Computed values

orthorhombic Pd2Ta (space group Immm)
functional: HSE06
density of states within about 0.2 eV of the Fermi level: 0.471 states/eV per atom
mean Fermi velocity: 6.228 10⁵ m/s

BaUTe4 (space group C2/m), (110) surface, 11.1 Å film
functional: PBEsol
density of states within about 0.2 eV of the Fermi level: 1.080 states/eV per atom
spin polarisation near the Fermi level: 99.96 %
largest spin moment on one atom: 2.164 μB

CaCoSb2, (101)-oriented film, with a thickness of about 8 Å, orientation given in the ordered crystal's own axes
functional: PBEsol
density of states within about 0.2 eV of the Fermi level: 0.470 states/eV per atom
spin polarisation near the Fermi level: -2.62 %

monoclinic Sc3Se2Te2 (110) surface (space group C2/m), 11.1 Å thick film
functional: PBEsol
density of states within about 0.2 eV of the Fermi level: 0.299 states/eV per atom

Pt3Sn4 (space group C2/m)
functional: MS-PBEl
density of states within about 0.2 eV of the Fermi level: 0.310 states/eV per atom

ErTlSe2 (space group R-3m)
functional: EV93
density of states within about 0.2 eV of the Fermi level: 1.529 states/eV per atom
mean Fermi velocity: 0.390 10⁵ m/s
spin polarisation near the Fermi level: -93.22 %
largest spin moment on one atom: 2.716 μB

hexagonal CaGePt (10-10) surface (space group P-62m), 18.2 Å thick film
functional: PBEsol
density of states within about 0.2 eV of the Fermi level: 0.442 states/eV per atom

tetragonal PdTi2Zn (100) surface (space group I4/mmm), 7.7 Å thick film
functional: mBEEF
density of states within about 0.2 eV of the Fermi level: 1.265 states/eV per atom

Hf2Au3 (space group P4/nmm), (100) surface, 5.3 Å film
functional: TM
density of states within about 0.2 eV of the Fermi level: 0.784 states/eV per atom

orthorhombic Si6TiV2 (001) surface (space group C222), 19.1 Å thick film
functional: LDA
density of states within about 0.2 eV of the Fermi level: 0.556 states/eV per atom

rhombohedral BaCuZn2 (11-20) surface (space group R-3m), 8.5 Å thick film
functional: r²SCAN
density of states within about 0.2 eV of the Fermi level: 0.647 states/eV per atom

CoNiSi2 (space group Pmc21), (010) surface, 5.8 Å film
functional: r²SCAN+rVV10
density of states within about 0.2 eV of the Fermi level: 0.699 states/eV per atom